Computed values

## a 4-atom Cu cluster on TiN(111), with a full layer of O in the places of the next N, and H on one O in three, lowest heaped or upright form
r²SCAN+rVV10 results
remark: an idealized termination
minimum Cu-Cu interatomic distance in the cluster: 2.25 angstrom
closest contact with a surface O atom: 1.86 angstrom
total Bader charge of the cluster: 0.69 e
total Hirshfeld spin moment of the cluster: 0.7 μB
energy to detach the cluster from the support with its shape held frozen (positive if bound): 3.00 eV

## 4-atom Cu cluster on α-SiO$_{2}$(101) (cristobalite) with a surface F density of 4.9 nm⁻², lowest-energy 2D structure, lying flat
r²SCAN+rVV10 results
minimum Cu-Cu interatomic distance in the cluster: 2.23 angstrom
closest contact with a surface F atom: 2.24 angstrom
total Bader charge of the cluster: 0.12 e
total Hirshfeld spin moment of the cluster: 0.0 μB
energy to detach the cluster from the support with its shape held frozen (positive if bound): 0.81 eV

## cluster of 6 Cu atoms on Al(111), most stable structure that is 3D or stands on the surface
r²SCAN+rVV10 results
minimum Cu-Cu interatomic distance in the cluster: 2.32 angstrom
closest contact with a surface Al atom: 2.36 angstrom
total Hirshfeld spin moment of the cluster: 0.0 μB
energy to detach the cluster from the support with its shape held frozen (positive if bound): 9.54 eV

## cluster of 3 Cu atoms on Rh(111), most stable structure that is 3D or stands on the surface
DFT (PBEsol) results
minimum Cu-Cu interatomic distance in the cluster: 2.30 angstrom
closest contact with a surface Rh atom: 2.49 angstrom
total Bader charge of the cluster: 0.27 e
total Hirshfeld spin moment of the cluster: 0.0 μB
energy to detach the cluster from the support with its shape held frozen (positive if bound): 5.49 eV

## Cu_4 supported on Si(100)(2×1)-Cl, two Cl per dimer (one on each dimer atom), most stable structure that is 3D or stands on the surface
r²SCAN+rVV10 results
remark: an atom lies within the surface
minimum Cu-Cu interatomic distance in the cluster: 2.38 angstrom
closest contact with a surface Cl atom: 2.26 angstrom
total Bader charge of the cluster: 0.33 e
total Hirshfeld spin moment of the cluster: 0.0 μB
energy to detach the cluster from the support with its shape held frozen (positive if bound): 5.46 eV

## cluster of 4 Cu atoms on the bare RuAl(110) surface, lowest-energy 2D structure, lying flat
DFT (PBEsol) results
minimum Cu-Cu interatomic distance in the cluster: 2.48 angstrom
closest contact with a surface Al atom: 2.36 angstrom
total Bader charge of the cluster: -0.84 e
total Hirshfeld spin moment of the cluster: 0.0 μB
energy to detach the cluster from the support with its shape held frozen (positive if bound): 8.56 eV

## cluster of 2 Cu atoms on Si$_{0.5}$Ge$_{0.5}$(100)-2×1 whose dimer atoms are all singly H-terminated, lowest-energy 2D structure, lying flat
r²SCAN+rVV10 results
minimum Cu-Cu interatomic distance in the cluster: 2.28 angstrom
closest contact with a surface H atom: 1.75 angstrom
total Bader charge of the cluster: -0.05 e
total Hirshfeld spin moment of the cluster: 0.0 μB
energy to detach the cluster from the support with its shape held frozen (positive if bound): 2.86 eV

## 3-atom Cu cluster on hydroxylated monoclinic HfO2(-111), with 2.3 terminal OH and 2.3 bridging OH per nm², lowest-energy 2D structure, lying flat
r²SCAN+rVV10 results
minimum Cu-Cu interatomic distance in the cluster: 2.31 angstrom
closest contact with a surface O atom: 1.94 angstrom
total Bader charge of the cluster: 0.28 e
total Hirshfeld spin moment of the cluster: 0.5 μB
energy to detach the cluster from the support with its shape held frozen (positive if bound): 3.51 eV

## a 4-atom Cu cluster on Ir(111), lowest flat-lying form
r²SCAN+rVV10 results
minimum Cu-Cu interatomic distance in the cluster: 2.48 angstrom
closest contact with a surface Ir atom: 2.47 angstrom
total Bader charge of the cluster: 0.73 e
total Hirshfeld spin moment of the cluster: 0.0 μB
energy to detach the cluster from the support with its shape held frozen (positive if bound): 9.29 eV

## cluster of 4 Cu atoms on Co(0001), most stable structure that is 3D or stands on the surface
RPBE results
minimum Cu-Cu interatomic distance in the cluster: 2.45 angstrom
closest contact with a surface Co atom: 2.49 angstrom
total Bader charge of the cluster: 0.01 e
total Hirshfeld spin moment of the cluster: 0.0 μB
energy to detach the cluster from the support with its shape held frozen (positive if bound): 5.79 eV

## 2-atom Cu nanocluster on Ru(0001) with O occupying 25% of the hcp hollows in a (2×2) superstructure, lowest-energy 2D structure, lying flat
r²SCAN+rVV10 results
remark: the slab's magnetism may be an artefact
minimum Cu-Cu interatomic distance in the cluster: 2.42 angstrom
closest contact with a surface O atom: 2.06 angstrom
total Bader charge of the cluster: 0.41 e
total Hirshfeld spin moment of the cluster: 0.0 μB
energy to detach the cluster from the support with its shape held frozen (positive if bound): 4.63 eV

## 5-atom Cu cluster on β-Si3N4(0001) with 6.0 Si-H and 6.0 NH per nm², most stable structure that is 3D or stands on the surface
r²SCAN+rVV10 results
minimum Cu-Cu interatomic distance in the cluster: 2.30 angstrom
closest contact with a surface H atom: 1.80 angstrom
total Bader charge of the cluster: 0.01 e
total Hirshfeld spin moment of the cluster: 0.8 μB
energy to detach the cluster from the support with its shape held frozen (positive if bound): 2.20 eV

## adsorbed copper cluster of 2 atoms on single-layer WS$_{2}$, most stable structure that is 3D or stands on the surface
r²SCAN+rVV10 results
minimum Cu-Cu interatomic distance in the cluster: 2.22 angstrom
closest contact with a surface S atom: 2.28 angstrom
total Bader charge of the cluster: 0.18 e
total Hirshfeld spin moment of the cluster: 0.0 μB
energy to detach the cluster from the support with its shape held frozen (positive if bound): 1.54 eV

## 6-atom Cu cluster on bare bixbyite In2O3(111), lowest-energy 2D structure, lying flat
r²SCAN+rVV10 results
minimum Cu-Cu interatomic distance in the cluster: 2.35 angstrom
closest contact with a surface O atom: 1.89 angstrom
total Bader charge of the cluster: 0.83 e
total Hirshfeld spin moment of the cluster: 0.4 μB
energy to detach the cluster from the support with its shape held frozen (positive if bound): 6.51 eV

## α-Al$_{2}$O$_{3}$(0001)-supported Cu_2 cluster (bare support), lowest-energy 2D structure, lying flat
r²SCAN+rVV10 results
remark: the flat form isn't level
minimum Cu-Cu interatomic distance in the cluster: 2.26 angstrom
closest contact with a surface O atom: 1.98 angstrom
total Bader charge of the cluster: -0.01 e
total Hirshfeld spin moment of the cluster: 0.0 μB
energy to detach the cluster from the support with its shape held frozen (positive if bound): 2.51 eV

## 2-atom Cu cluster on bare β-Mo$_{2}$N(001), lowest-energy 2D structure, lying flat
DFT (PBEsol) results
minimum Cu-Cu interatomic distance in the cluster: 2.38 angstrom
closest contact with a surface N atom: 1.98 angstrom
total Bader charge of the cluster: -0.25 e
total Hirshfeld spin moment of the cluster: 0.0 μB
energy to detach the cluster from the support with its shape held frozen (positive if bound): 4.43 eV

## supported Cu_3 cluster on SiC(0001) (4H polytype, one terminal H on every top Si site), lowest-energy 2D structure, lying flat
r²SCAN+rVV10 results
minimum Cu-Cu interatomic distance in the cluster: 2.27 angstrom
closest contact with a surface H atom: 1.51 angstrom
total Bader charge of the cluster: -0.03 e
total Hirshfeld spin moment of the cluster: 0.5 μB
energy to detach the cluster from the support with its shape held frozen (positive if bound): 1.42 eV

## adsorbed copper cluster of 3 atoms on single-layer WSe$_{2}$, lowest-energy 2D structure, lying flat
r²SCAN+rVV10 results
minimum Cu-Cu interatomic distance in the cluster: 2.27 angstrom
closest contact with a surface Se atom: 2.32 angstrom
total Bader charge of the cluster: 0.34 e
total Hirshfeld spin moment of the cluster: 0.3 μB
energy to detach the cluster from the support with its shape held frozen (positive if bound): 1.92 eV

## 2-atom Cu cluster on the bare (001) surface of tetragonal, β-Mo$_{2}$N-type W$_{2}$N, lowest-energy 2D structure, lying flat
DFT (PBEsol) results
remark: the surface is metastable, as it has a lower form
minimum Cu-Cu interatomic distance in the cluster: 2.38 angstrom
closest contact with a surface N atom: 2.04 angstrom
total Bader charge of the cluster: -0.28 e
total Hirshfeld spin moment of the cluster: 0.0 μB
energy to detach the cluster from the support with its shape held frozen (positive if bound): 4.86 eV

## adsorbed Cu cluster of size n = 3 on Cu(100), lowest-energy 2D structure, lying flat
r²SCAN+rVV10 results
minimum Cu-Cu interatomic distance in the cluster: 2.46 angstrom
closest contact with a surface Cu atom: 2.38 angstrom
total Bader charge of the cluster: -0.11 e
total Hirshfeld spin moment of the cluster: 0.0 μB
energy to detach the cluster from the support with its shape held frozen (positive if bound): 7.80 eV

## cluster of 3 Cu atoms on the bare NiAl(110) surface, lowest-energy 2D structure, lying flat
r²SCAN+rVV10 results
minimum Cu-Cu interatomic distance in the cluster: 2.49 angstrom
closest contact with a surface Ni atom: 2.33 angstrom
total Bader charge of the cluster: -0.92 e
total Hirshfeld spin moment of the cluster: 0.0 μB
energy to detach the cluster from the support with its shape held frozen (positive if bound): 7.09 eV

## Cu_6/1T-PtSe$_{2}$ (monolayer), most stable structure that is 3D or stands on the surface
r²SCAN+rVV10 results
minimum Cu-Cu interatomic distance in the cluster: 2.35 angstrom
closest contact with a surface Se atom: 2.37 angstrom
total Bader charge of the cluster: 0.74 e
total Hirshfeld spin moment of the cluster: 0.0 μB
energy to detach the cluster from the support with its shape held frozen (positive if bound): 4.42 eV

## cluster of 4 Cu atoms on pristine, unpassivated wurtzite ZnO(10$\bar{1}$0), lowest-energy 2D structure, lying flat
r²SCAN+rVV10 results
remark: the flat form isn't level
minimum Cu-Cu interatomic distance in the cluster: 2.29 angstrom
closest contact with a surface O atom: 1.89 angstrom
total Bader charge of the cluster: 0.46 e
total Hirshfeld spin moment of the cluster: 0.0 μB
energy to detach the cluster from the support with its shape held frozen (positive if bound): 5.03 eV

## cluster of 4 Cu atoms on W(110), most stable structure that is 3D or stands on the surface
r²SCAN+rVV10 results
minimum Cu-Cu interatomic distance in the cluster: 2.36 angstrom
closest contact with a surface W atom: 2.50 angstrom
total Bader charge of the cluster: -0.65 e
total Hirshfeld spin moment of the cluster: 0.0 μB
energy to detach the cluster from the support with its shape held frozen (positive if bound): 9.46 eV